Computed values

KLiScBr₅ [C2/c, #15] by r2SCAN + spin-orbit coupling → valence spin splitting 0.00 meV, valence spin splitting coefficient α 0.00 eV Å, conduction spin splitting 0.00 meV, conduction spin splitting coefficient α 0.00 eV Å
LiTl₂SnBr₅ [Cmc2₁, #36] by r2SCAN + spin-orbit coupling → valence spin splitting 0.00 meV, conduction spin splitting 9 meV, conduction spin splitting coefficient α 0.15 eV Å
SrHf(AsO₄)₂ [C2/m, #12] by r2SCAN + spin-orbit coupling → valence spin splitting 0.00 meV, valence spin splitting coefficient α 0.00 eV Å, conduction spin splitting 0.00 meV, conduction spin splitting coefficient α 0.00 eV Å
Na2SrZrCl8 [P2/m] by r2SCAN + spin-orbit coupling → valence spin splitting 0.00 meV, valence spin splitting coefficient α 0.00 eV Å, conduction spin splitting 0.00 meV, conduction spin splitting coefficient α 0.00 eV Å
IrS₂ [Pnma, #62] by r2SCAN + spin-orbit coupling → valence spin splitting 0.00 meV, valence spin splitting coefficient α 0.00 eV Å, conduction spin splitting 0.00 meV, conduction spin splitting coefficient α 0.00 eV Å
CsPb(BF₄)Br₂ [P4̄m2, #115] by r2SCAN + spin-orbit coupling → valence spin splitting 0.00 meV, valence spin splitting coefficient α 0.22 eV Å, conduction spin splitting 1600 meV
Pb₅Ge₃O₁₁ [P6̄, #174] by r2SCAN + spin-orbit coupling → valence spin splitting 0.00 meV, conduction spin splitting 42 meV, conduction spin splitting coefficient α 0.36 eV Å
α-ZnP₂O₆ [C2/c, #15] by r2SCAN + spin-orbit coupling → valence spin splitting 0.00 meV, valence spin splitting coefficient α 0.00 eV Å, conduction spin splitting 0.00 meV, conduction spin splitting coefficient α 0.00 eV Å